Calculated properties

Within PBEsol (partly with r2SCAN force constants) + T-matrix and Boltzmann transport, hydrogen at the oxygen position (H_O) in corundum-type Ga2O3 (defects of charge +1 at 1 × 10²⁰ cm⁻³, no scattering by free electrons or holes) (remark: the same calculation in r2SCAN missed its lab check on dopants that give free carriers; the defect's scattering is probably a little low) is found to have a lattice thermal conductivity perpendicular to the c axis at 300 K of 14.1 W/m·K and a lattice thermal conductivity along the c axis at 300 K of 14.6 W/m·K.

Within HSE06 (partly with r2SCAN force constants) + T-matrix and Boltzmann transport, tin at the arsenic position (Sn_As) in ZB GaAs (defects of charge -1 at 1 × 10²⁰ cm⁻³, no scattering by free electrons or holes) (remark: the same calculation in r2SCAN missed its lab check on dopants that give free carriers; the defect's scattering is probably a little low) is found to have a suppression of the phonon thermal conductivity at 300 K of 27 % and a Δ(1/κ) at 300 K of 8.1 m K/kW.

Within LDA, Y- and F-doped o-ZrO2 (Pca2₁), Y on 3.12% of cation sites and F on 1.56% of anion sites (zero stress, single Zr31YO63F SQS, homogeneous polarization switching via Pbcm, O ions crossing the cation planes) (remark: not checked against measurements) is found to have a polarisation switching barrier of 130.6 meV per formula unit, a ΔE between final and initial polarization states, E_final − E_initial, with dopants kept on their original sites of -0.1 meV per formula unit and a Ps along c (ΔP/2) of 65.3 μC/cm².

Within harmonic transition-state theory on rev-vdW-DF2, the reaction CH3CH2CH2CH3* → CH3CH2CH2CH2* + H* on Si-terminated hexagonal MoSi2(10-11) (remark: this method missed its lab check on barriers) is found to have a log10 of the rate constant of the forward reaction in s⁻¹ at 200 °C of -3.1, a log10 of the rate constant of the forward reaction in s⁻¹ at 300 °C of -0.5, a log10 of the rate constant of the forward reaction in s⁻¹ at 400 °C of 1.3, a log10(k_rev/s⁻¹) at 300 °C, per site at unit coverages of -2.1 and a log10 of the probability of reaction per surface impingement from the gas at 300 °C of -12.5.

the gas-phase fragmentation reaction [FeCl(CO)4]⁺ → [CO]⁺ + FeCl(CO)3 was studied in ωB97M-V//ωB97X-D3(BJ) (remark: not checked against measurements; far from the other functionals; a ground state's spin is unsure), where its ΔE of dissociation at 0 K equals 7.15 eV.

Within B3LYP-D4/C-PCM, the first transition state in the aqueous cleavage of the Ge-O bond of GeH3-OH by HF (3 further explicit waters, etchant at 1 mol/L, associative path; at this point: Ge-F forms and 2 H transfers) is found to have a d(Ge–O) for the bond to the leaving group of 1.938 Å, an imag. freq. (abs. value) of 181 cm-1, a length of the forming Ge–F bond of 2.196 Å and an angle between the forming bond and the leaving-group bond of 172 °.

Within rev-vdW-DF2, CH3Cl adsorbed on the (100) facet of RuAl with Al as the terminating layer is found to have a shortest Cl-Al distance (adsorbate Cl, surface Al) of 2.69 Å, a r_max(C–H), adsorbate-internal bonds of 1.10 Å and a C–Cl bond length in the adsorbate of 1.81 Å.

The band of the Si-N stretch of N bonded to three Al and Si (mixed with the skeletal bend at Al bonded to four N; one mode per cell) at the reacting site after the step SiMe3(NMe2) → SiMe3* + NMe2* on bare AlN(10-10) (0.9 nm² cell) was studied in rev-vdW-DF2 (remark: not checked against measurements; the product may have lower forms), where its per-cell infrared absorption intensity for light polarized normal to the surface equals 37 km/mol.

Interstitial carbon (C_i) in 4H-SiC (4H structure, charge state -2, at the carbon site coordinated by 4 silicon atoms at 1.89 Å) was studied in r2SCAN, where its Bader atomic charge at a single C site (distance to defect centre: 2.4 Å) equals -2.72 e, its Bader atomic charge at a single C site (distance to defect centre: 2.6 Å) equals -2.73 e, its Bader atomic charge at a single C site (distance to defect centre: 2.7 Å) equals -2.73 e, its Bader atomic charge at a single Si site (distance to defect centre: 2.9 Å) equals 2.75 e, its Bader atomic charge at a single C site (distance to defect centre: 2.9 Å) equals -2.77 e and its Bader atomic charge at a single C site (distance to defect centre: 3.0 Å) equals -2.77 e.

Within RPBE, a rhodium vacancy defect (Vac_Rh) in RhAl (space group Pm-3m, cubic) (remark: the same calculation in r2SCAN missed its lab check on diffusion in compounds) is found to have an effective defect formation energy in the stoichiometric compound at 300 °C of 0.76 eV.

solid In2(OtBu)6 (molecular crystal, space group P-1, 1 formula unit per primitive cell, an ordered model of a disordered crystal) was studied in PBE0-D4//rev-vdW-DF2 (remark: the same calculation in rev-vdW-DF2 missed its lab check on differences between like compounds; melting and decomposition are ignored; this method overstates metal-organics' vapor pressures, on average over tenfold; a very soft mode may overstate the entropy and pressure), where its log10 VP (Pa, 25 °C) equals -1.5, its log10 VP (Pa, 125 °C) equals 3.7, its log10 VP (Pa, 175 °C) equals 5.4, its log10 VP (Pa, 225 °C) equals 6.8 and its sublimation point at 1 Torr equals 361 K.

Within PBE0-D3(BJ), the gas-phase reaction Y(NHtBu)3 → Y(NH2)(NHtBu)2 + Me2C=CH2 (remark: not checked against measurements) is found to have a molar enthalpy of reaction, Δ_rH_m, at 298 K of 70.9 kJ mol⁻¹ and a reaction entropy at a temperature of 298 K and a pressure of 1 bar of 205 J/(mol K).

An F atom (bonded to Ru of the surface) of reacted NF3 (split into FN (on Ru) and 2 × F (on Ru)) on Ru(0001)-(2×2) with 0.25 ML of O in hcp sites (surface coverage 0.99 nm⁻²) was studied in PBEsol ΔSCF on r2SCAN+rVV10 geometries (remark: its lab check passed, but had no case like this; other products may be lower), where its F 1s core-electron binding energy (CEBE) from EF on a scale anchored to one measured line equals 682.14 eV.

antipolar orthorhombic (Pbca) ZrO2 with Sc on 6.25% of the cation sites and compensating vacancies on 1.56% of the O sites (clamped to the polar phase's (001) plane at -3% biaxial strain, in its own lowest orientation, one quasi-random Zr30Sc2O63 cell) was studied in r2SCAN (remark: not checked against measurements), where its shortest axis of the pseudocubic unit cell equals 4.919 Å, its intermediate pseudocubic lattice parameter equals 5.118 Å and its largest of the three pseudocubic cell lengths equals 5.311 Å.

Within HSE06 on r2SCAN geometries, a Ga atom (bonded to 5 O; 3.19 Å from the defect) at an O vacancy holding two H (charge 0; as two H on metals; the missing O was bonded to 2 In and 1 Ga; nearest metals Ga at 1.9 Å, In at 2.1 Å, In at 2.2 Å, Ga at 3.6 Å and In at 3.7 Å) in amorphous In-Ga-O with In:Ga = 1:1 (remark: such values missed their lab check; a learned potential made the glass) is found to have a gallium-71 quadrupolar coupling C_Q of 10.5 MHz.

Iridium at the tungsten position (Ir_W) in 2H-WS2 (space group P6_3/mmc, hexagonal) was studied in r2SCAN+rVV10 with HSE06 band edges (remark: spin-orbit coupling matters here, and is left out; less sure for a partly filled d or f shell), where its (+1/0) level relative to the valence band maximum equals 0.37 eV, its (+1/0) level's depth below the conduction band minimum equals 1.21 eV, its (0/−1) level relative to the valence band maximum equals 0.81 eV and its (0/−1) level's depth below the conduction band minimum equals 0.77 eV.

Within PBE0-D3(BJ)//ωB97X-D3(BJ), gaseous BCl2(NHtBu) (name: (tert-butylamino)dichloroborane) is found to have a vertical ionization energy of 9.58 eV.

gas-phase elimination of atomic chlorine from BCl2(NCO)⁺ yielding BCl(NCO)⁺ was studied in ωB97M-V//ωB97X-D3(BJ) (remark: not checked against measurements), where its ΔE of dissociation at 0 K equals 0.74 eV.

Within DD-r2SCAN, tellurium at the oxygen position (Te_O) in monoclinic ZrO2 (space group P2_1/c, monoclinic) (4-coordinate O site, mean O–Zr bond length 2.21 Å, spin-only moments 1 μB (charge +5) and 0 μB (charge +4), charge +4 in a higher-lying local minimum) (remark: it has rearranged away from the named sites; one charge is never the lowest (negative U); an unsure charge correction; such values missed their lab check) is found to have a photoluminescence linewidth at 0 K for recombination of a conduction-band electron with the defect in charge state +5 of 0.47 eV.

Within DD-PBE0, F on O's site in amorphous In-Ga-Zn oxide (In:Ga:Zn = 1:3:6) (Fermi level at the conduction band minimum, against ½F2 and ½O2) (remark: a learned potential made the glass; not checked against measurements; some of its traps are shallow in r2SCAN, and may ionise in a larger cell) is found to have a SD of E_form over sites (charge state -1) of 0.39 eV.

Cu3Au-type TaIr3 was studied in PBEsol (remark: not checked against measurements), where its ρλ at constant λ equals 12.9 ×10⁻¹⁶ Ω m².

Within HSE06 on r2SCAN+rVV10 geometries, a free-standing (001) film of 2 cation layers cut from tetragonal (P42/nmc) Hf0.5Zr0.5O2 (indexed on a 3.6 × 3.6 × 5.2 Å cell, Hf and Zr in alternate planes, in-plane lattice relaxed, with areas as cut, bare, held to its symmetry) (remark: not checked against measurements) is found to have a total energy of the corresponding bulk phase relative to the bulk m-phase (P21/c) of 124.3 meV per cation.

Within scalar-relativistic PBE0, an isolated pair of neutral C and Tc atoms (lowest electronic state found, head-on collision, by centre-of-mass energy) (remark: not checked against measurements) is found to have a minimum approach distance at an energy of 1000 eV of 0.4013 Å and a minimum approach distance at an energy of 3000 eV of 0.2581 Å.

tetragonal (P42/nmc) ZrO2 with Se on 1.56% of the anion sites (Zr32O63Se cell at its equilibrium lattice parameters) was studied in LDA (remark: not checked against measurements; the tetragonal cell is distorted, and is tetragonal only on average), where its shortest axis of the pseudocubic unit cell equals 5.069 Å, its intermediate pseudocubic lattice parameter equals 5.070 Å and its largest of the three pseudocubic cell lengths equals 5.173 Å.

Within scalar-relativistic r2SCAN, the calcium–krypton neutral-atom pair in isolation (lowest state identified, spin-unrestricted SCF) is found to have a net number of unpaired electrons at 0.25 Å of 0.00, a net number of unpaired electrons at 0.3 Å of 0.00, a net number of unpaired electrons at 0.35 Å of 0.00, a net number of unpaired electrons at 0.4 Å of 0.00, a net number of unpaired electrons at 0.45 Å of 0.00 and a net number of unpaired electrons at 0.5 Å of 0.00.

Within LDA, rutile TiO2 with 4 interstitial H and 1 Ti vacancy in 16 formula units (lowest arrangement found, stress-free, space group C2/m, the ideal rutile cell's axes a ≤ b, single domain at 0 K and fixed strain) (remark: the same calculation in r2SCAN+rVV10 missed its lab check; functionals disagree on whether it's polar; undoped rutile TiO2 comes out much too soft) is found to have an effective dielectric constant along the c axis over a ±1 MV/cm field range of 188, a c-axis induced polarization at E = 1 MV/cm of 16.52 μC/cm² and a c-axis energy storage density (ESD) at 1 MV/cm of 7.56 J/cm³.

Within transition-state theory on r2SCAN+rVV10, the reaction O-H* + Hf(NMe2)4 → O-Hf(NMe2)3* + HNMe2 (Hf(NMe2)4 = tetrakis(dimethylamido)hafnium) at a full inhibitor layer of tris(dimethylamino)(methyl)silane (bound by SiMe(NMe2)3 + H* → SiC5H15N2* + C2H7N; 1.4 per nm²), less one molecule per cell, on amorphous SiO2 with 4.1 OH per nm² (1.45 nm² cell, gas at 10 Pa) (remark: not checked against measurements; an upper limit; one patch of a glass that a learned potential made; other bonds change too; the slab has a lower form; with estimated vibrations) is found to have an Arrhenius activation energy for desorption of the gaseous product at 250 °C of 0.65 eV, a log10 of the product desorption prefactor in s⁻¹ (250 °C) of 16.8 and a log10 k in s⁻¹ for the product desorption step at 250 °C of 10.6.

The reaction OH(surface) + HBr(g) → Br(surface) + H2O(g) on rearranged form of amorphous InGaZnO4 with OH, after replacing 1.7 OH per nm² by Br (1.16 nm² cell) was studied in r2SCAN+rVV10 (remark: not checked against measurements; one patch of a glass that a learned potential made), where its mean differential reaction energy over the range from zero to this coverage equals -0.95 eV and its ΔEr averaged over the coverage interval starting at 0.9 nm⁻² and ending at this coverage equals -0.83 eV.

The germanium–silicon complex (Ge_Si–Si_i) in diamond cubic Si (space group Fd-3m, cubic) (charge +1, spin 1/2, about Cs symmetry, nucleus: Si with 4 Si at 2.35 to 2.46 Å and 1 Ge at 2.43 Å, 2.42 Å from the atom with the most spin) was studied in HSE06 (remark: this charge is never the stable one), where its spin-up minus spin-down electron count in the atom's Voronoi cell equals 0.040 electrons, its s-orbital spin population in the atom's PAW sphere equals 0.005 electrons, its local p-channel spin population (PAW-sphere projection) equals 0.008 electrons and its d contribution to the site's PAW-sphere spin magnetisation equals 0.003 electrons.

Within r2SCAN + Landauer transport, Sn impurity at the bcc Mo Σ5 (310)[001] symmetric tilt GB (substitutional at Mo site, 6.37 solute atoms/nm²) (remark: this method missed its lab check on pure metals' clean boundaries; the solute changed the boundary's structure; may not be converged) is found to have an additional specific resistance due to the solute of 0.441 fΩ m², an ASR (area-specific resistance) of 1.11 fΩ m², a mean electron reflection probability of 57.6 % and a Landauer G/A of 0.5197 ×10¹⁵ S/m².

wurtzite AlN with Sc on 16.7% of the cation sites ((0001) film at 0% biaxial strain, one quasi-random Al40Sc8N48 cell) was studied in PBEsol (remark: the same calculation in r2SCAN+rVV10 missed its lab check), where its ε∞,⊥ equals 4.98 and its electronic contribution-only relative permittivity ε∞,33, 3 ∥ c equals 5.25.

Within r2SCAN, cobalt at the indium position (Co_In) in bixbyite In2O3 (space group Ia-3, cubic) (energetically preferred configuration in each charge state) (remark: not checked against measurements) is found to have a (+1/0) level relative to the valence band maximum of 1.05 eV, a pressure derivative of the (+1/0) level position above the valence-band maximum of 25 meV/GPa and a pressure coefficient of the (+1/0) transition level relative to the conduction band, as depth below the CBM of 8 meV/GPa.